MgAg6Bi (P-6m2), Cd substituting for Ag (site 2 of 2), 1 in 18 by r²SCAN-L (remark: doubtful: it includes the strain energy of another functional's geometry) => energy of substitution -0.06 eV